missing oxygen atom in the amorphous In$_{2}$O$_{3}$ network, E$_{F}$ at CBM, ½O$_{2}$ as reference state, 180-atom structure no. 4 by HSE06 (relaxed in HSE06) (remark: a learned potential made the glass; not checked against measurements; corrected for the glass's own relaxation) => formation energy of the energetically most favourable site, charge 0 2.30 eV
gas-phase reaction ZnMeBr → ZnBr + Me by a collision-limit estimate on ωB97M-V//PBE0-D3(BJ) (remark: not checked against measurements) => upper-limit estimate of log10(k$_{∞}$ / s⁻¹) at T = 200 °C -16.4, upper-limit estimate of log10(k$_{∞}$ / s⁻¹) at T = 300 °C -10.4, upper-limit estimate of log10(k$_{∞}$ / s⁻¹) at T = 400 °C -6.2
the reaction CH3CCH2* → CH3CCH* + H* on Al-terminated θ-CuAl2(001) by RPBE//rev-vdW-DF2 (remark: not checked against measurements) => surface reaction energy ΔE, each adsorbate in its own cell 0.51 eV
indium zinc oxide (amorphous, 1 In per 1 Zn), O atom (bonded to 3 In and 1 Zn; 3.32 Å from the defect) at an O vacancy (charge +2; the missing O was bonded to 3 In and 2 Zn; nearest metals In at 2.0 Å, In at 2.4 Å, Zn at 2.5 Å, Zn at 2.7 Å and In at 2.7 Å) by LAK on r²SCAN geometries (remark: such values missed their lab check; a learned potential made the glass; the sign means little, as η is near 1) => ¹⁷O quadrupole coupling constant (C_Q) -3.43 MHz
a-InGaZnO$_{4}$ model prepared by cooling at 270 K/ps, Ga atom (bonded to 4 O; 3.68 Å from the defect) at an O vacancy holding one H (charge +1; as H on metal; the missing O was bonded to 2 In and 1 Ga; nearest metals Ga at 1.5 Å, In at 2.2 Å, In at 2.7 Å, Ga at 3.5 Å and Ga at 3.6 Å) by LAK on r²SCAN geometries (remark: such values missed their lab check; a learned potential made the glass; the sign means little, as η is near 1) => ⁷¹Ga quadrupolar coupling constant C_Q -14.6 MHz
hydrogenated silicon-rich silicon nitride (SRN, a-SiN:H, H atomic fraction 13%) represented by Si$_{52}$N$_{56}$H$_{16}$, reaction Si-N + NH3 → Si-NH2 + H-N of one molecule with one Si-N bond, at one 1.78 Å bond picked for a low transition state, with the attacked Si bonded to 3 N and 1 Si, and the leaving N to 3 Si at angles of 103° and 113° to the bond, at the transition state by r²SCAN+rVV10 (remark: the glass is a bond-switching model) => q$_{Bader}$(attacked Si) 2.47 e, Bader charge on the leaving N atom -2.14 e, Bader charge of the nitrogen from the molecule -1.53 e, Bader charge on the transferred H atom 0.52 e
V_O–2H complex near the interface of a-HfO$_{2}$ on a-SiO$_{2}$, a-HfO$_{2}$ side of interface 1, d = 0.3 Å by HSE06 (remark: one site in one model; a metastable level; the passivant doesn't stay bonded at the defect; a nearby site is lower; a lower state of another sort isn't counted; an unsure charge correction; this method missed its lab check) => +4/+3 CTL referenced to the VBM of amorphous HfO$_{2}$ 4.27 eV
Ti-alloyed polar Pca2₁ HfO$_{2}$ with Ti on 12.5% of cation sites, cell and ions relaxed to zero stress, single Hf$_{28}$Ti$_{4}$O$_{64}$ SQS cell, single-domain state, 1 along the long axis, 3 along P measured from the fluorite phase by r²SCAN+rVV10 => C33 (clamped-ion) 456 GPa
chlorine–germanium neutral-atom pair in isolation, spin-polarized (unrestricted), lowest state found by scalar-relativistic r²SCAN => total spin squared ⟨S²⟩ at an interatomic distance of 1.1 Å 0.76, total spin squared ⟨S²⟩ at an interatomic distance of 1.2 Å 0.76, total spin squared ⟨S²⟩ at an interatomic distance of 1.3 Å 0.76, total spin squared ⟨S²⟩ at an interatomic distance of 1.4 Å 0.76, total spin squared ⟨S²⟩ at an interatomic distance of 1.5 Å 0.76, total spin squared ⟨S²⟩ at an interatomic distance of 1.6 Å 0.76
GaAl7N8 (space group Cm), Ru on Al's site, an ordered alloy, on the 4b site with 4 N neighbours at a mean 1.89 Å by DD-RSH-CAM (remark: less sure for a partly filled d or f shell) => (-1/0) level relative to the valence band maximum 3.61 eV, (-1/0) level's depth below the conduction band minimum 2.38 eV, (-2/-1) level relative to the valence band maximum 4.99 eV, (-2/-1) level's depth below the conduction band minimum 0.99 eV
gaseous InOCl, name: chlorooxoindium by CCSD(T)//ωB97X-D3(BJ) (remark: not checked against measurements) => vertical ionization energy 9.86 eV, first adiabatic ionization energy 9.62 eV, E(neutral) − E(anion) with both at the neutral equilibrium geometry 1.00 eV, EA (adiabatic) 2.01 eV, vertical detachment energy of the anion 3.27 eV
bare wurtzite ZnO(10-10), recoil ejection of O from the surface, kick along the outward normal to the O atom, which has 3 O-Zn bonds to the surface and is outermost, 1.34 nm² cell at 0 K, one trajectory after a recoil of 7.07 eV by r²SCAN molecular dynamics => force on O at 5.95 fs (positive back toward the surface) 3.21 eV/Å, force on O at 12.71 fs (positive back toward the surface) 4.47 eV/Å, force on O at 19.88 fs (positive back toward the surface) 3.22 eV/Å, force on O at 30.82 fs (positive back toward the surface) 1.32 eV/Å, force on O at 43.82 fs (positive back toward the surface) 0.91 eV/Å, force on O at 61.75 fs (positive back toward the surface) 0.49 eV/Å